| compound | symmetry | system | method | remark | result |
|---|---|---|---|---|---|
| VWCr2 | Fm-3m | (110) surface, 4.2 Å film | MACE-MPA-0 (machine-learned potential) | - | surface energy 2.7 J m⁻² |
| cubic Fr2NiCl6 | Fm-3m | (110) face, 14.5 Å slab | EV93 | - | computed min. direct gap 0.887 eV |
| monoclinic ScTaO4 | P2/m | - | r2SCAN | - | computed band gap Eg 3.9 eV |
| tetragonal ordered Sn0.5Ge0.5 | P-4m2 | substitutional P impurity at the Ge site (next to 2 Ge and 2 Sn), 1/16 substitution | HSE06 | - | density of states within about 0.4 eV of the Fermi energy 0.110 states/eV per atom |
| MgCd4S3Se2 | R3m | (11-20) surface, 6.3 Å film | HISS | - | computed band gap Eg 3.1 eV |
| monoclinic Na3Cu2SbO6 | C2/m | - | PBEsol | not the ground state; doubtful | computed largest Eg near the Fermi energy 0.405 eV |
| monoclinic HfSn3S6Se2 | Pm | neutral missing Sn atom (next to 2 S and 4 Se), supercell size: 24 atoms | r²SCAN+D3(BJ) | - | computed occupied-unoccupied gap 0.000 eV |
| Y2ScAlN4 | I-4 | O substituting for N, 25% O | DD-r²SCANH | - | computed largest Eg near the Fermi energy 1.483 eV; computed occupied-unoccupied gap 0.523 eV; total spin moment per cell 1 μ_B; largest atomic spin magnetic moment 0.105 μ_B |
| rhombohedral YAgOSe | R-3m | (11-20) face, 7.9 Å slab | HSE06 | - | mean nearest-neighbour distance 2.349 Å; film thickness measured between the outermost atomic centers 7.280 Å; separation of the closest pair of atoms 2.129 Å |
| Heusler LiNi2Ge | - | - | r²SCAN+rVV10 | - | density of states within about 0.4 eV of the Fermi energy 0.574 states/eV per atom |
| MnPbTeO6 | P312 | (11-20) surface, 10.2 Å film | HSE06 | not the ground state | mean nearest-neighbour distance 1.907 Å; film thickness measured between the outermost atomic centers 9.836 Å; separation of the closest pair of atoms 1.696 Å |
| orthorhombic K2As3 | Fmmm | substitutional Rb impurity at the K site (8-fold site), 1/12 substitution | r2SCAN | - | substitutional energy 0.0 eV |
| rhombohedral ordered Cd0.25Hg0.75Se0.25S0.75 | R3m | - | HSE06 | - | computed band gap Eg 0.7 eV |
| D019 Ti3Sn | P63/mmc | Pb substituting for Sn, 1 in 6 | r²SCAN+SOC | - | substitutional energy 0.8 eV |
| cubic V6IrAu | Pm-3 | - | r2SCAN | - | density of states within about 0.4 eV of the Fermi energy 1.014 states/eV per atom; Hill shear modulus 107.4 GPa; Hill Young's modulus EH 278.9 GPa; elastic stiffness coefficient c11 426.8 GPa; elastic stiffness coefficient c12 132.3 GPa; elastic stiffness coefficient c44 86.78 GPa |
| SrRh3Zn2 | P6/mmm | - | r2SCAN | - | density of states within about 0.4 eV of the Fermi energy 0.974 states/eV per atom; Hill shear modulus 53.01 GPa; Hill Young's modulus EH 139.6 GPa; elastic stiffness coefficient c11 180.4 GPa; elastic stiffness coefficient c12 94.44 GPa; elastic stiffness coefficient c13 91.94 GPa |
| hexagonal CsMnBr3 | P63/mmc | (10-10) face, 6.5 Å slab | r2SCAN | not the ground state | ionization potential 5.1 eV |
| tetragonal MnPt5P | P4/mmm | neutral missing Mn atom, 28-atom cell, chemical potentials of the pure elements | HSE06 | doubtful: it includes the strain energy of another functional's geometry | formation energy E_f 3.7 eV |
| orthorhombic Sr2PbF6 | Immm | - | r2SCAN | - | theoretical density 5.525 g cm⁻³; mean nearest-neighbour distance 2.516 Å; lattice parameter a 4.128 Å; lattice parameter b 5.841 Å; c-axis lattice parameter 12.38 Å; mean bond length at the Sr site for 8-fold coordination 2.515 Å |
| rhombohedral Mg3Ni2In2 | R-3m | - | HSE06 | - | computed band gap Eg 0.0 eV |
| GeTe | - | substitutional Se impurity at the Te site in a sheet, 11.1% Se doping | LDA | - | electron affinity 3.7 eV |
| rhombohedral YZrHCl | R3m | (11-20) face, 3.5 Å slab | r2SCAN | doubtful: it includes the strain energy of another functional's geometry | surface energy 1.0 J m⁻² |
| tetragonal Pd5BiSe2 | I4/mmm | 2D sheet, 2 ML | r²SCAN-L | - | E_vac − EF 4.7 eV |
| tetragonal LaIrAl6 | P4/mmm | substitutional Zr impurity at the La site, 1/4 substitution | r2SCAN | - | density of states within about 0.4 eV of the Fermi energy 0.309 states/eV per atom |